Calculated properties

InGaAlP3 (space group Imm2), (001) biaxial strain, ε = +1%
functional: GGA-PBE
longest distance from Al to its first shell of neighbours: 2.409 Å
strain normal to the (001) plane: -0.969 %

WReSe3Te (space group P3m1)
functional: SCAN
density of states within about 0.2 eV of the Fermi level: 0.525 states/eV per atom

Hf2P (space group P-62m), -1.5% biaxial strain in the (0001) plane
functional: GGA-PBEsol
volume: 17.1 Å³/atom

B1 zirconium nitride
functional: SevenNet-0 (machine-learned potential)
longitudinal speed of sound in a polycrystal: 7.493 km/s
transverse speed of sound in a polycrystal: 3.792 km/s
elastic Debye temperature: 548.4 K
experimental value: Debye temperature 515 K (B1, calorimetric, computed per mole of metal atoms, not per mole of all atoms, low-temperature specific heat)

Fe2Co3Pt (space group Cmmm)
functional: EAM (force field)
lowest optical phonon at the zone centre (negative if imaginary): 67.24 cm⁻¹

Ga2CS (space group P3m1), +3.6% biaxial strain in the (10-10) plane, other dimensions held
functional: PET-MAD-S 1.6 (machine-learned potential)
energy relative to the unstrained cell: 25.19 meV/atom
mean in-plane stress, positive in tension: 6.216 GPa

In2Ga3P5 (space group I-4m2)
functional: PET-OMat-S (machine-learned potential)
volume: 23.0 Å³/atom

HfZrSn2S8 (space group C2/m)
functional: GGA-PBE
formation energy: -0.90 eV/atom

Rh3Cu3Sn2 (space group R-3m)
functional: revPBE
remark: doubtful: it includes the strain energy of another functional's geometry
formation energy: -0.06 eV/atom

Sb2Fe2Ga2O9 (space group Pbam)
functional: PBE+U
volume: 13.7 Å³/atom

scandium aluminate (space group R3), (0001) biaxial strain, ε = -1%
functional: GGA-PBEsol
lattice constant a: 5.002 Å
lattice constant c: 27.34 Å
density: 4.033 g/cm³
mean distance to the nearest neighbour: 1.924 Å
shortest distance from Sc to its first shell of neighbours: 1.983 Å
longest distance from Sc to its first shell of neighbours: 2.201 Å
experimental value: unstrained ScAlO3 (perovskite, Pnma): density 4.28 g/cm³

rock-salt AlP (space group Fm-3m)
functional: GGA-PBE
density of states within about 0.2 eV of the Fermi level: 0.326 states/eV per atom
mean Fermi velocity: 6.542 10⁵ m/s

WMoS3Se (space group P3m1)
functional: PBE+D3(BJ)
remark: without LO-TO splitting
highest zone-center phonon frequency: 443 cm-1

PbCdTe2 (space group P3m1)
functional: GGA-PBEsol
formation energy: -0.22 eV/atom

CoPtPdNi (space group P4mm)
functional: GGA-PBE
density of states within about 0.2 eV of the Fermi level: 1.177 states/eV per atom
mean Fermi velocity: 3.195 10⁵ m/s
spin polarisation near the Fermi level: -64.73 %
largest spin moment on one atom: 1.949 μB
Drude plasma energy (mean over directions): 6.133 eV
Drude plasma energy (in the basal plane): 6.485 eV

Ag2HgO2 (space group I4/mmm)
functional: GGA-PBEsol
remark: doubtful: it includes the strain energy of another functional's geometry
formation energy: -0.03 eV/atom